r2SCAN+rVV10 predicts that vacancy-compensated Mg-doped Pca2₁ Hf0.5Zr0.5O2, Mg on 3.12% of cation sites and vacancies on 1.56% of O sites (on a (111) polar-phase template at -2% epitaxial strain, in its own energetically favored orientation, one Zr16Hf15MgO63 quasirandom configuration) (remark: not checked against measurements) has a calculated E_gap (counting any defect levels) of 4.13 eV.
HSE06 on r2SCAN+rVV10 geometries predicts that non-polar orthorhombic HfO2 (space group Pbcn) doped with 6.25 cat.% Mg and charge-balanced by oxygen vacancies on 3.12% of oxygen sites (stress-free, Hf30Mg2O62 SQS supercell, one configuration) (remark: not checked against measurements) has a calculated E_gap (counting any defect levels) of 5.52 eV.
HSE06 on r2SCAN+rVV10 geometries gives Ruddlesden-Popper Ba2SnO4 [#139] a calculated E_gap of 4.48 eV.
DFT-HSE06 gives monoclinic (P21/c) Hf0.75Zr0.25O2 with uncompensated vacancies on 1.56% of the O sites (stress-free, one quasi-random Hf24Zr8O63 cell) (remark: not checked against measurements) a calculated E_gap (counting any defect levels) of 2.43 eV.
HSE06 on r2SCAN+rVV10 geometries gives tetragonal (P42/nmc) Hf0.5Zr0.5O2 with Gd on 6.25% of the cation sites, Sc on 6.25% of the cation sites and compensating vacancies on 3.12% of the O sites (stress-free, one quasi-random Hf14Zr14Gd2Sc2O62 cell) (remark: not checked against measurements; 4f levels left out) a calculated E_gap (counting any defect levels) of 5.67 eV.
DFT (LDA) predicts that P21/c HfO2 co-doped with 12.5% La and 6.25% Ti on the cation sublattice, charge-compensated by vacancies on 3.12% of O sites (stress-free, Hf26La4Ti2O62 SQS supercell, one configuration) (remark: not checked against measurements) has a calculated E_gap (counting any defect levels) of 2.86 eV.
HSE06 on r2SCAN+rVV10 geometries predicts that a rutile TiO2 supercell (8 formula units) with 3 Si substituting for Ti (one SQS realization, zero-stress geometry, s.g. P-1) (remark: not checked against measurements; functionals give different space groups) has a calculated E_gap of 3.45 eV.
optB86b-vdW predicts that bilayer InSe (parallel, AbbA BccB stacking) (under +1% biaxial strain, stacking listed bottom to top, anions in uppercase) (remark: not checked against measurements) has a calculated E_gap of 0.87 eV.
HSE06 on r2SCAN+rVV10 geometries gives monoclinic P21/c Hf0.5Zr0.5O2 doped with 18.8% Ti on the cation sites (stress-free, Hf13Zr13Ti6O64 SQS supercell, one configuration) (remark: not checked against measurements) a calculated E_gap (counting any defect levels) of 4.54 eV.
HSE06 on r2SCAN+rVV10 geometries predicts that polar orthorhombic (Pca21) ZrO2 with Ga on 6.25% of the cation sites, Sc on 6.25% of the cation sites and compensating vacancies on 3.12% of the O sites (stress-free, one quasi-random Zr28Ga2Sc2O62 cell, uniform polarization reversal with the polar and spacer layers swapping roles) (remark: the polar phase is strongly distorted) has a calculated E_gap (at the transition state) of 4.53 eV.
r2SCAN+rVV10 gives O-deficient t-Hf0.5Zr0.5O2 (P42/nmc) with 1.56% of O sites vacant and uncompensated (on a (111) polar-phase template at 0% epitaxial strain, in its own energetically favored orientation, one Hf16Zr16O63 quasirandom configuration) (remark: not checked against measurements) a calculated E_gap (counting any defect levels) of 1.64 eV.
DD-PBE0 on r2SCAN+rVV10 geometries predicts that Al-doped anatase TiO2 with 4 Al substituting for Ti and 2 oxygen vacancies per 12 formula units (SG P1, 1 SQS cell, unstressed) (remark: not checked against measurements) has a calculated E_gap of 5.12 eV.
DFT-HSE06 predicts that P21/c Hf0.5Zr0.5O2 co-doped with 3.12% La and 3.12% Sc on the cation sublattice, charge-compensated by vacancies on 1.56% of O sites (stress-free, Hf15Zr15LaScO63 SQS supercell, one configuration) (remark: not checked against measurements) has a calculated E_gap (counting any defect levels) of 5.14 eV.
HSE06 on r2SCAN+rVV10 geometries gives tetragonal (P42/nmc) HfO2:Er with Er at a cation-site fraction of 6.25% and compensating V_O at an O-site fraction of 1.56% (on a (001) polar-phase template at -2% epitaxial strain, in its own energetically favored orientation, one Hf30Er2O63 quasirandom configuration) (remark: not checked against measurements; 4f levels left out) a calculated E_gap (counting any defect levels) of 5.99 eV.
DFT-HSE06 predicts that monoclinic (P21/c) HfO2 with Ti on 3.12% of the cation sites (stress-free, one quasi-random Hf31TiO64 cell) (remark: not checked against measurements) has a calculated E_gap (counting any defect levels) of 4.69 eV.
r2SCAN+rVV10 predicts that O-deficient, Al-doped monoclinic HfO2 (P21/c), 12.5% of cation sites holding Al and 3.12% of O sites empty for charge neutrality (on a (111) polar-phase template at 0% epitaxial strain, in its own energetically favored orientation, one Hf28Al4O62 quasirandom configuration) (remark: not checked against measurements) has a calculated E_gap (counting any defect levels) of 4.27 eV.
HSE06 on r2SCAN+rVV10 geometries gives a 5-layer stack of BN in Ab Ba Ab Ba Ab stacking (stacking notation starts at the bottom, capitals mark anions) (remark: not checked against measurements) a calculated E_gap of 5.58 eV.
DFT-PBEsol predicts that tetragonal (P42/nmc) HfO2:Be with Be at a cation-site fraction of 9.38% and compensating V_O at an O-site fraction of 4.69% (stress-free, Hf29Be3O61 SQS supercell, one configuration) (remark: not checked against measurements; the tetragonal cell is distorted, and is tetragonal only on average) has a calculated E_gap (counting any defect levels) of 4.26 eV.
HSE06 on r2SCAN+rVV10 geometries predicts that CaHfO3 (perovskite) ((111)-oriented film under 0% biaxial strain, space group P21/c) (remark: not checked against measurements) has a calculated E_gap of 6.08 eV.
DFT-r2SCAN gives vacancy-compensated La-doped Pca2₁ Hf0.5Zr0.5O2, La on 6.25% of cation sites and vacancies on 1.56% of O sites ((111)-oriented film at -3% biaxial strain, single Hf15Zr15La2O63 special quasirandom structure) (remark: not checked against measurements) a calculated E_gap (counting any defect levels) of 4.22 eV.
DD-PBE0 on r2SCAN+rVV10 geometries gives rutile TiO2 ((111) film strained 25% of the way to the lattice of MoO2, space group C2/c) (remark: not checked against measurements) a calculated E_gap of 3.06 eV.
HSE06 on r2SCAN+rVV10 geometries predicts that O-deficient, Sb-doped monoclinic ZrO2 (P21/c), 18.8% of cation sites holding Sb and 4.69% of O sites empty for charge neutrality (stress-free, Zr26Sb6O61 SQS supercell, one configuration) (remark: not checked against measurements) has a calculated E_gap (counting any defect levels) of 2.79 eV.
HSE06 on r2SCAN+rVV10 geometries predicts that Ga-doped anatase TiO2 with 2 Ga substituting for Ti and 1 oxygen vacancy per 8 formula units (minimum-energy configuration among those examined, no residual stress, sp. gr. C2/m) (remark: not checked against measurements; the anatase cell is probably only metastable) has a calculated E_gap of 4.24 eV.
DFT-PBEsol gives antipolar o-Hf0.5Zr0.5O2 (Pbca) with 12.5% Bi cation substitution compensated by 3.12% vacancies on the O sublattice (stress-free, Hf14Zr14Bi4O62 SQS supercell, one configuration) (remark: not checked against measurements) a calculated E_gap (counting any defect levels) of 2.58 eV.